First-principles data

Task: estimate the DFT-HSE06 result for S2Sr3Te (space group P-3m1).
Answer: calculated energy band gap 2.38 eV

Task: estimate the DFT-r2SCAN result for Ca2CuIrO6 (space group P-1).
Answer: magnetization M 0.00 μB per atom

Task: estimate the r²SCAN+rVV10 result for Cs2ScInBr6 (space group I4/m).
Answer: calculated smallest direct gap 2.38 eV

Task: estimate the HSEsol result for Br3Cu2Rb (space group Cmcm).
Answer: calculated energy band gap 3.26 eV

Task: estimate the HSEsol result for NbS4 (space group C2/c).
Answer: magnetization M 0.00 μB per atom

Q: What does r²SCAN with spin-orbit coupling give for half-Heusler AuScSn?
A: The E_inv (r2SCAN, negative for inverted bands) is 1.81 eV.

Task: estimate the PBE with spin-orbit coupling in second variation result for Fe3Rh (space group P4/mmm).
Answer: magneto-crystalline anisotropy coefficient K within GGA-PBE 0.77 MJ/m³, GGA-PBE anisotropy energy E_MAE per magnetic atom 0.061 meV and m_orb of the most magnetic atom (PBE) 0.065 μB

Task: estimate the DFT-r2SCAN result for B2Os2ReW (space group P3m1).
Answer: density 18.04 g/cc, energy relative to competing phases 95 meV/atom, atomisation energy per atom 7.53 eV atom⁻¹ and DOS at EF 0.35 per eV per atom